Computed values

formula & space group & case & method & remark & result \\
\hline
gas-phase reaction LaCl2(OSiMe3) → LaCl2 + OSiMe3 & - & - & a collision-limit estimate on PBE0-D3(BJ) & not checked against measurements & log₁₀ of the upper-bound high-pressure-limit rate coefficient in s⁻¹ at 200 °C -41.3; log₁₀ of the upper-bound high-pressure-limit rate coefficient in s⁻¹ at 300 °C -30.7; log₁₀ of the upper-bound high-pressure-limit rate coefficient in s⁻¹ at 400 °C -23.3 \\
AlMe2(OiPr) adsorbed on bare α-Al2O3(0001) & - & coverage 0.73 per nm², reacted: split into AlC4H10O (on Al and O) and CH3 (on Al), 1 Al-C bond opened & RPBE-D3//r²SCAN+rVV10 & not checked against measurements; counts from the monomer, though the vapour can be largely dimers; other products may be lower & E$_{ads}$ for reactive adsorption from the gas phase (negative if exothermic) -4.53 eV \\
zincblende aluminum phosphide & - & substitutional In impurity at the Al site (In$_{\mathrm{Al}}$), neutral defects at 1e20 cm⁻³ & r²SCAN + T-matrix and Boltzmann transport & this method missed its lab check & κ$_{L}$ (300 K, boundary MFP 20 nm) 11.4 W/(m·K); κ$_{L}$ (300 K, boundary MFP 100 nm) 22.4 W/(m·K); κ$_{L}$ (300 K, boundary MFP 1000 nm) 34.2 W/(m·K) \\
reaction Al(hfac)(CH3)2* → Al(CH3)2* + hfac* on Al-terminated θ-CuAl2(001) & - & hfac: hexafluoroacetylacetonate & harmonic transition-state theory on r²SCAN+rVV10//rev-vdW-DF2 & the same calculation in rev-vdW-DF2 missed its lab check on barriers; the surface itself rearranges & log10 of the site-normalized backward rate constant in s⁻¹ at unit coverages, 300 °C 9.8 \\
gas-phase reaction SnH3(SH) → SnH3 + SH & - & - & ωB97M(2)//PBE0-D3(BJ) & not checked against measurements & bond dissociation enthalpy at 298 K 308.2 kJ mol⁻¹ \\
C placed in a single Ti vacancy 4.2 Å below the γ-TiAl(110) surface with Al termination & - & carbon sits off-site in the relaxed structure, indices in the four-atom cell basis & RPBE on rescaled rev-vdW-DF2 geometries & the same calculation in rev-vdW-DF2 missed its lab check on pure metals & ΔE$_{f}$(C_Ti) vs. CH$_{4}$(g) − 2 H$_{2}$(g) and solid Ti 2.90 eV \\
2H-WSe2 & P63/mmc & interstitial Al & r²SCAN+rVV10 with HSE06 band edges & a lower state may be missing & zero-phonon energy for electron capture at a centre of charge +2 1.14 eV; Franck–Condon relaxation energy on electron trapping by the +2 charge state 0.02 eV; full width at half maximum of the emission band at room temperature for electron capture at charge +2 0.08 eV \\
amorphous InGaZnO$_{4}$ & - & O atom (bonded to 2 In and 1 Zn; 3.52 Å from the defect) at an O vacancy holding one H (charge -1; as H on metal; the missing O was bonded to 1 In, 1 Ga and 1 Zn; nearest metals In at 1.8 Å, Zn at 1.9 Å, Ga at 2.1 Å, In at 2.7 Å and In at 3.5 Å) & DFT (r2SCAN) & not checked against measurements; a learned potential made the glass; it may ionize in a larger cell; metals trap two of the electrons, and in HSE06 such forms are almost never as stable as charge +1; without the cell's charged background, about 0.2 eV higher per unit of positive charge; with the core hole its sign may differ & O 1s binding energy shift in the initial-state approximation, relative to the O mean in the pristine film -0.61 eV; defect-induced initial-state shift in the O 1s binding energy of the same atom -0.09 eV \\
O-MoO$_{2}$Cl*-bearing amorphous HfO$_{2}$ surface with 6.7 OH per nm², made by O-H* + MoO$_{2}$Cl$_{2}$ → O-MoO$_{2}$Cl* + HCl & - & H2 adsorbed, surface cell area 1.19 nm² & r²SCAN+rVV10 & not checked against measurements; one patch of a glass that a learned potential made & molecular adsorption energy (negative if bound) -0.10 eV \\
transition state for diffusion of H into the stepped Mo(321) surface & - & the most weakly bound atom of an adsorbed layer of 10.8 H atoms/nm² (6 per cell), with the others left on the surface, between its most stable site up to 2.15 Å deep and that 2.15 to 4.3 Å deep & rev-vdW-DF2 & - & H local-mode frequency, lower of two normal to the migration path, host frozen 1300 1/cm; vibrational wavenumber of H in the frozen host (upper of two modes normal to the path) 1956 1/cm \\
a-SiO$_{2}$ & - & one NH3 molecule, in the ring of 12 Si and 12 O forming one cell's limiting constriction, whose centre lies 2.2 Å from the nearest atom of the undistorted network, shortest contact 2.10 Å for H···O & PBE0-D3(BJ) on r²SCAN+rVV10 geometries & not checked against measurements; a learned potential made the glass; a lower path may be missing & gas permeation barrier, taken as the maximum insertion energy along the easiest path through the glass with respect to the free gas 0.49 eV; diffusion activation energy E$_{D}$ (maximum along the most favourable pathway through the glass, measured from the most stable site) 1.20 eV \\
reaction CH$_{3}$COOH + Si(CH$_{3}$)(OSiH$_{3}$)$_{3}$ → Si(CH$_{3}$)(OSiH$_{3}$)$_{2}$(OC(O)(CH$_{3}$)) + SiH$_{3}$(OH) in aqueous solution & - & purely implicit solvation in pure water, undissociated molecules at 1 M & DLPNO-CCSD(T)/CBS//B3LYP-D4 plus ωB97M-V/SMD solvation & checked against only a few measurements & Gibbs free energy of reaction at 25 °C 24.8 kJ mol⁻¹ \\
4H-silicon carbide & - & C-Sc pair (C$_{\mathrm{Si}}$–Sc$_{\mathrm{Si}}$), 4H polytype, charge 0, Cs symmetry, local vibrational mode: the 3rd highest of 4, mostly of atoms other than the defect's C, in a phonon gap & PBEsol at r²SCAN's lattice & its lab check passed, but had no case like this & harm. freq. 665 1/cm \\
near-interface Si dangling bond with three Si back-bonds at Al$_{2}$O$_{3}$/Si(001) & - & 0.5 Å into the Si from interface 2, the lower (001) face of Si against Al2O3, total charge 0, reaction: Si• + H2 → Si-H + H & RPBE & one path at one site in one model; the released atom ends up bonded, not free; the same calculation in HSE06 missed its lab check & forward activation energy 1.07 eV; reverse reaction barrier 0.93 eV; ΔE = E$_{final}$ − E$_{initial}$ 0.14 eV \\
gaseous NbF⁺ & - & quartet, cation of: niobium monofluoride & ωB97X-D3(BJ) & - & Nb partial atomic charge (Hirshfeld) 1.17 e; F partial atomic charge (Hirshfeld) -0.17 e; Hirshfeld spin density on Nb 2.96; Hirshfeld spin density on F 0.04 \\
C14 Laves phase Pb$_{2}$K & - & cell and coordinates from the r²SCAN meta-GGA & LAK & - & v$_{F}$ (Fermi-surface average) 8.41 ×10⁵ m/s \\
gas-phase dissociative ionization e⁻ + SiMe2Et → SiMe2 + C2H5⁺ + 2 e⁻ & - & - & ωB97M-V//ωB97X-D3(BJ) & not checked against measurements & 0 K thermochemical threshold energy 10.38 eV \\
zirconium & P6$_{3}$/mmc, No. 194 & slip by 1/3[$\bar{1}$2$\bar{1}$0] on the (10$\bar{1}$0) plane, 2% in-plane biaxial tension (strain) & RPBE on r²SCAN geometries & not checked against measurements & unstable stacking energy, atoms relaxed only perpendicular to the fault plane 311 mJ/m² \\
V_O near the a-HfO$_{2}$/a-Al$_{2}$O$_{3}$ interface & - & 5.5 Å into the amorphous HfO2 from interface 1, total charge +2, reaction: H in the O vacancy + H on a nearby anion → the vacancy + H2 & HISS & one path at one site in one model; the reactants have a lower arrangement; not checked against measurements & forward activation energy 0.33 eV; ΔE = E$_{final}$ − E$_{initial}$ 0.01 eV \\
clean Cu(111) surface & - & reaction [C5H9O2]* + HfCp(NMe2)3 → NMe2* + [C5H9O2]Hf(C5H5)(NMe2)2* (HfCp(NMe2)3 = (cyclopentadienyl)tris(dimethylamido)hafnium) at a full inhibitor layer of pivalic acid (bound by tBuCOOH → C5H9O2* + ½ H2; 3.4 per nm²), surface cell area 1.48 nm² & optB88-vdW//r²SCAN+rVV10 & not checked against measurements; a surface atom is drawn up, over an unknown barrier & reaction energy to the adsorbed products, relative to the separated reactants -0.42 eV \\
decomposition of *CCHCHCCHC to *CHCCHCHC and *C on I-modified Rh(111) (I adatom coverage 3.0 nm⁻²) & - & supercell area of 1.01 nm² & optB88-vdW//rev-vdW-DF2 & not checked against measurements & ΔE of reaction with adsorbates at infinite separation 0.04 eV \\
SiCl3CH3 adsorbed on Ni-terminated δ-Ni2Si(100) (axes b < a < c) & - & - & optB88-vdW//rev-vdW-DF2 & the same calculation in rev-vdW-DF2 missed its lab check & binding energy to the surface (negative if bound) -1.09 eV; formation energy relative to CH$_{4}$(g), SiH$_{4}$(g), HCl(g) and H$_{2}$(g) -3.55 eV \\
bare TiN(100) & - & reaction Ru(dmbd)(CO)3 → Ru(dmbd)(CO)2* + CO* (Ru(dmbd)(CO)3 = tricarbonyl(2,3-dimethylbutadiene)ruthenium) at a full inhibitor layer of 3-hexyne (bound by hexyne → C6H9* + ½ H2; 2.8 per nm²), 1.78 nm² cell & optB88-vdW//r²SCAN+rVV10 & not checked against measurements; an unconfirmed saddle; its electronic state is in doubt & activation barrier from the adsorbed state 2.24 eV \\
gaseous GaBr2I & - & name: dibromoiodogallium & ωB97M-V//ωB97X-D3(BJ) & - & E(cation, optimized) − E(cation, neutral geometry) -0.37 eV; ΔE$_{relax}$ (anion, neutral geometry → anion geometry) -1.28 eV \\